{"formula": "tetragonal K2Ga3", "sg": "I4/mmm", "xc": "r2SCAN", "electrons per atom (filled shells, K 3p)": 6.0, "band centre from the valence band top (filled shells, K 3p) [eV]": -15.63, "electrons per atom (filled shells, Ga 4s)": 1.1, "band centre from the valence band top (filled shells, Ga 4s) [eV]": -5.89, "electrons per atom (filled shells, Ga 4p)": 2.3, "band centre from the valence band top (filled shells, Ga 4p) [eV]": -2.55}